Simulation summary

[DFT-r2SCAN] BaRu2Ge2 (space group Fddd), dilute Mg solute (remark: it replaces Ba): heat of solution ΔH_sol at the solubility limit = 1.30 eV, solute relaxation volume = -8.3 Å³ per solute atom